DFT results

Task: estimate the PBEsol result for Si-site Al (9-fold site) in Ni₂PdSi₄ in R3̄m (1 in every 16 substituted).
Answer: substitution energy -0.31 eV

Q: What does r2SCAN give for the (311) surface of Li2O in Fm-3m (5.5 Å film)?
A: The theoretical smallest direct gap is 2.738 eV.

Task: estimate the MACE-MPA-0 (machine-learned potential) result for Mo-site Nb in MoW₂Te₆ in P6̄m2 (1 in every 4 substituted) (remark: doubtful: it includes the strain energy of another functional's geometry).
Answer: substitution energy -0.26 eV

Task: estimate the mBEEF result for Hf-site Ag in HfGeO₄ in C2/c (1 in every 4 substituted).
Answer: net spin moment of the cell 1 μB and largest spin moment on one atom 0.326 μB

Task: estimate the PBEsol result for ordered Sr₀.₅Ca₀.₅ZrN₂ in Imma.
Answer: energy of formation -1.32 eV per atom

Q: What does DD-RSH-CAM give for pyrochlore In₂Si₂O₇?
A: The theoretical band gap is 4.97 eV.

Q: What does r2SCAN give for a neutral P interstitial in In3PAsSb in P-4m2 (24-atom cell)?
A: The largest shift of a host atom is 1.175 Å.

Task: estimate the PBEsol result for the (110) face of Al₄NiIr₂Ru in P4mm (8.4 Å slab).
Answer: work function 4.97 eV

Q: What does TM give for Cd-site Ga in stannite-type CdCu₂SiTe₄ (1 in every 4 substituted) (remark: doubtful)?
A: The net spin moment of the cell is 0.251 μB and the largest spin moment on one atom is 0.041 μB.

Q: What does r2SCAN give for TaHfB₄ in P6/mmm?
A: The lattice constant a is 3.113 Å and the lattice constant c is 6.766 Å.

Task: estimate the PBEsol result for RbNbAsO5Cl in P4/nmm.
Answer: volume 19.2 Å³ per atom

Task: estimate the HSE06 result for the (101) face of Sc₂Y₂La in P4/mbm (11.5 Å slab) (remark: doubtful: it includes the strain energy of another functional's geometry).
Answer: surface energy 1.02 J/m²

Task: estimate the HSEsol result for the (112̄0) face of Ca₃N₂ in P3̄m1 (9.6 Å slab).
Answer: ionization potential 3.27 eV

Q: What does HSE06 give for the (001) face of CuZr₂Si₄ in Cmcm (3.7 Å slab)?
A: The theoretical band gap is 0.00 eV.

Q: What does r2SCAN give for Zr-site Hf (site 3 of 3) in NbZrCN in P3m1 (with 8.33% hafnium)?
A: The lattice constant a is 3.134 Å, the lattice constant c is 16.59 Å, the mean distance from the doped site to its 6 nearest neighbours is 2.286 Å and the change in volume per atom is -0.166 %.

Task: estimate the MS-PBEl result for Co₃Fe₂ in P3m1.
Answer: density of states within about 0.4 eV of the Fermi level 1.030 states/eV per atom, spin polarisation near the Fermi level -42.73 % and largest spin moment on one atom 2.528 μB

Q: What does r2SCAN give for Se-site Sb in 2H-NbSe₂ (1 in every 36 substituted) (remark: doubtful: the cells may differ in a second way, such as a distortion that only some of them made, so their differences needn't come from the stated change)?
A: The density of states within about 0.4 eV of the Fermi level is 0.661 states/eV per atom.

Task: estimate the r2SCAN result for Ru₆NbTa₂Ti₃ in P3̄m1.
Answer: density of states within about 0.4 eV of the Fermi level 1.013 states/eV per atom

Task: estimate the mBEEF result for the (100) face of ordered Cs₀.₅Rb₀.₅BiS₂ in C2 (7.8 Å slab) (remark: doubtful: it includes the strain energy of another functional's geometry).
Answer: surface energy 0.20 J/m²

Q: What does WC give for the (100) surface of In2Sn5 in Immm (6.7 Å film) (remark: doubtful: it includes the strain energy of another functional's geometry)?
A: The surface energy is 0.39 J/m².

Q: What does mBEEF give for NbMo₂TiTe₄Se₄ in Pm (remark: doubtful: it includes the strain energy of another functional's geometry)?
A: The energy of mixing from TiMo2NbSe8 and TiMo2NbTe8 in the Pmm2 structure is 3.249 meV/atom.

Task: estimate the HSE06 result for the (11-20) surface of Rh3Zn2Sb in P-3m1 (4.3 Å film) (remark: doubtful: it includes the strain energy of another functional's geometry).
Answer: surface energy 1.46 J/m²

Task: estimate the r2SCAN result for Ge-site Ga (site 1 of 3) in Ni₂Pt₃Ti₅Ge₅ in C2 (1 in every 10 substituted).
Answer: lattice constant a 12.99 Å, lattice constant b 5.830 Å, lattice constant c 9.188 Å, mean distance from the doped site to its 10 nearest neighbours 2.749 Å and change in volume per atom 0.208 %

Task: estimate the PBEsol result for Cu₄Pt₃Pd in Im3̄m.
Answer: bulk modulus 217 GPa

Task: estimate the BLYP result for a slab model of the (0001) surface of Ni₂Co (approximately 12 Å thick, {111} in cubic notation, with iron replacing the outermost nickel).
Answer: density of states within about 0.2 eV of the Fermi level 1.384 states/eV per atom, spin polarisation near the Fermi level -69.60 % and largest spin moment on one atom 2.528 μB

Task: estimate the PBEsol result for Te-site Bi (site 1 of 2) in Cd₆SSe₃Te₂ in Pm (1 in every 8 substituted) (remark: doubtful).
Answer: substitution energy 1.77 eV

Task: estimate the HISS result for Cu2ZnSiS2Te2 in C2.
Answer: theoretical widest gap near the Fermi level 2.228 eV and theoretical gap between filled and empty levels 2.228 eV

Q: What does HSEsol give for the (101) surface of SrCoZnP in P4/nmm (3.5 Å film)?
A: The theoretical band gap is 0.00 eV.

Task: estimate the LAK result for the neutral Li vacancy (next to 4 Li and 4 Mg) in MgLi₂Si in F4̄3m (64 atoms per supercell) (remark: doubtful).
Answer: net spin moment of the cell 1 μB

Q: What does PBEsol give for the (001) face of RhCa₂N₂ in I4/mmm (6.1 Å slab)?
A: The work function is 2.58 eV.

Q: What does r2SCAN give for the (001) face of Au₃Yb in Pmmn (15.6 Å slab) (remark: 4f levels left out)?
A: The theoretical band gap is 0.00 eV.

Q: What does WC give for the (110) face of Zn₃AuIr₂ in P4/mmm (8.7 Å slab) (remark: doubtful: it includes the strain energy of another functional's geometry)?
A: The surface energy is 1.75 J/m².